Computed values

formula, system, functional, remark, result
"Cu (111), bare", "reaction Mn(iPr-amd)2 → Mn(iPr-amd)* + iPr-amd* (Mn(iPr-amd)2 = bis(N,N'-diisopropylacetamidinato)manganese), simulation cell cross-section 1.48 nm²", RPBE//r2SCAN+rVV10, "r2SCAN+rVV10 missed its lab check on barriers; from a constrained structure, not a true saddle", apparent activation energy relative to the separated reactants 1.72 eV
"W (110), bare", "(cyclopentadienyl)tris(dimethylamido)hafnium adsorbed on a full inhibitor layer of butanethiol (bound by BuSH → C4H9S* + ½ H2; 6.1 per nm²), at a gas pressure of 10 Pa, in a 1.48 nm² simulation cell", transition-state theory on rev-vdW-DF2//r2SCAN+rVV10, not checked against measurements; with estimated vibrations, "log10 θeq of the intact molecule at 250 °C, neglecting reactions -11.6"